Simulation summary

cubic BaSnO3 in Pm-3m, B substituting for Sn, 1 in 8 by DFT (r2SCAN) -> substitution energy 2.20 eV
monoclinic HfPt₄In in P2₁/m, monoclinic, Ir incorporated on the Pt sublattice (next to 3 Hf, 1 In and 8 Pt), 1-in-16 replacement by PET-OMat-S (machine-learned potential) -> substitution energy 0.64 eV